Calculated properties

MS2 run on ZnCuMgAu (space group #216) finished: theoretical band gap Eg = 0.00 eV
DFT-HSE06 run on PbSnAu2Ag2O4 (space group #5) finished: theoretical band gap Eg = 1.56 eV
DFT-HSE06 run on Ge3Te4 (space group #166) (remark: doubtful: it includes the strain energy of another functional's geometry) finished: formation energy = -0.01 eV/atom
DFT-HSE06 run on Ga3AlMg2O8 (space group #8) finished: mean Al–neighbor distance (6 nearest neighbors) = 1.932 Å, mean Ga–neighbor distance (6 nearest neighbors) = 1.992 Å
rVV10 run on ErHAt2 (space group #194) finished: theoretical density = 8.562 g/cm3, mean NN distance = 2.799 Å, a = 4.050 Å, unit cell dimension c = 16.06 Å, Er-site bond length averaged over the 3 nearest neighbours = 2.339 Å
AM05 run on Rh3Nb (space group #221) finished: formation energy = -0.51 eV/atom
DFT-r2SCAN run on K2TlVSe4 (space group I-42m), at 1 GPa finished: min. optical phonon freq. at Γ (imag. as negative) = 43.17 cm⁻¹, one-third of the trace of the high-frequency dielectric tensor = 6.138, directionally averaged long-wavelength refractive index = 2.478
DFT-PBEsol run on AlPS4 (space group I-4) finished: min. optical phonon freq. at Γ (imag. as negative) = 101.4 cm⁻¹, one-third of the trace of the high-frequency dielectric tensor = 5.459, directionally averaged long-wavelength refractive index = 2.337, birefringence Δn (ne − no) = 0.037
SCAN+rVV10 run on EuNiGe3 (space group I4mm) finished: cell volume per atom = 17.7 Å³/atom
SOGGA11 run on SrSiF (space group R-3m) (remark: doubtful: it relaxed to a cell whose proportions differ from the given one's by over 8%) finished: cell volume per atom = 23.3 Å³/atom
DFT-r2SCAN run on CdZn2In2O6 (space group R3m), +3% biaxial strain in the (11-20) plane finished: min. optical phonon freq. at Γ (imag. as negative) = 43.73 cm⁻¹
DFT-PBEsol run on InKCs2Cl6 (space group #148) finished: cell volume per atom = 32.2 Å³/atom